Computed values

a-SnO2 with interstitial H, realization no. 2 of the 156-atom cell, electron chemical potential at the CBM, atomic reference ½H2 by DFT (r2SCAN) (remark: a learned potential made the glass; not checked against measurements) -> site-minimum formation energy, charge +1 -2.02 eV, minimum formation energy across sites in the -1 charge state, excluding non-hydride configurations at -1 0.81 eV